Simulation summary

AMSET without the carriers' screening of phonons (r2SCAN's bands fitted to HSE06's, with spin-orbit coupling) gives LaAlH$_6$ in R$\bar{3}$ (temperature: 300, bands: hse06, carriers: holes, doping: 19) a relative contribution of polar optical phonons to hole scattering in the pure crystal at room temperature of 80 %, a Fröhlich scattering rate for holes in the pristine material at room temperature of 19.0 per ps and an AMSET thermopower at room temperature for 10¹⁹ cm⁻³ hole doping of 368 μV/K.

AMSET (r2SCAN's bands fitted to HSE06's, with spin-orbit coupling) predicts that Pb2InTaO6 in R3 (temperature: 300, bands: hse06, carriers: holes, doping: 19) has a relative contribution of polar optical phonons to hole scattering in the pure crystal at room temperature of 86 %, a Fröhlich scattering rate for holes in the pristine material at room temperature of 123.5 per ps, an AMSET electrical conductivity at room temperature for a hole concentration of 10¹⁹ cm⁻³ of 26 S/cm and an AMSET thermopower at room temperature for 10¹⁹ cm⁻³ hole doping of 378 μV/K.

DFT (r2SCAN) predicts that CuAlSi2As4 in I-4 (temperature: 300, carriers: holes, doping: 18) has a relative contribution of polar optical phonons to hole scattering in the pure crystal at room temperature of 71 %, a Fröhlich scattering rate for holes in the pristine material at room temperature of 5.7 per ps, a deformation potential E$_{def}$ of the valence band of 1.9 eV, a clamped-ion permittivity ε$_∞$ used for AMSET transport calculations of 12.0, an ε$_s$ (AMSET input) of 13.3 and a polar phonon effective energy ħω_eff of 41 meV.

DFT (r2SCAN) gives CaSiAsBr$_3$ in P3m1 (temperature: 300, carriers: holes, doping: 19) a relative contribution of polar optical phonons to hole scattering in the pure crystal at room temperature of 80 %, a deformation potential E$_{def}$ of the valence band of 1.7 eV and a clamped-ion permittivity ε$_∞$ used for AMSET transport calculations of 4.7.